Calculated properties

We ran DFT-r2SCAN on ZrTaC (P3m1) and found that its nearest neighbours (Ta–C) is 2.19 Å and its nearest neighbours (Zr–C) is 2.30 Å.
When Ta4Rh5Zn (P4/mmm) is calculated with DFT-r2SCAN, the mean Bader basin volume (Ta) is 13.7 Å³, the mean Bader basin volume (Rh) is 17.3 Å³ and the mean Bader basin volume (Zn) is 10.9 Å³.